Q: What does DFT (r2SCAN) give for orthorhombic CsLaNb2O7 (Pmc21, No. 26)?
A: The net magnetic moment μ is 0.00 μB/atom.

Task: estimate the r²SCAN+rVV10 result for trigonal KAuIn2S4 (P-3m1, No. 164).
Answer: V/N 23.5 Å3/atom

Task: estimate the DFT (r2SCAN) result for Ba4As2Te (I-42d).
Answer: bulk elastic modulus 30 GPa

Task: estimate the hybrid DFT (HSE06) result for Ag2SiTe3 (Cc).
Answer: calculated E_g 1.00 eV

Task: estimate the DFT (r2SCAN) result for a (100)-oriented surface of monoclinic In16Se7S16F (Pm, No. 6) (remark: perhaps lowered by a distortion).
Answer: E_surf 0.44 J/m²

Q: What does DFT (r2SCAN) give for a (001)-oriented surface of monoclinic Lu5Cu4Zr10N20 (Cm, No. 8)?
A: The E_surf is 0.93 J/m².

Q: What does r²SCAN+rVV10 give for Bi14SnTcAs8S12 (P3m1)?
A: The shear modulus μ is 25 GPa and the E-modulus is 63 GPa.

Q: What does r²SCAN+rVV10 give for CsAc3Sb2Te2 (R-3m)?
A: The net magnetic moment μ is 0.00 μB/atom.

Q: What does DFT (r2SCAN) give for tetragonal Ni7Si (P4/mmm, No. 123)?
A: The V/N is 10.5 Å3/atom.

Task: estimate the DFT (r2SCAN) result for the (111) surface of Zr2Al5Ge (Cmmm).
Answer: E_vac − E_F 4.35 eV

Task: estimate the r²SCAN+U result for Ca4Fe14O25 (R32).
Answer: calculated smallest direct band-gap energy E_g,dir 1.95 eV

Q: What does r²SCAN+rVV10 give for Sr3SbBr3 (I4132)?
A: The bulk elastic modulus is 20 GPa.

Task: estimate the DFT (r2SCAN) result for cubic antiperovskite La3AlN.
Answer: net magnetic moment μ 0.00 μB/atom

Q: What does r²SCAN+rVV10 give for a (100)-oriented surface of tetragonal PbPtSnO6 (P42nm, No. 102)?
A: The E_surf is 1.62 J/m².

Q: What does DFT (r2SCAN) give for a (111)-oriented surface of tetragonal Mn4RuSiB2 (I4/mcm, No. 140)?
A: The E_surf is 2.38 J/m².

Task: estimate the DFT (r2SCAN) result for monoclinic Zr5Ge3O16 (C2, No. 5).
Answer: bulk elastic modulus 219 GPa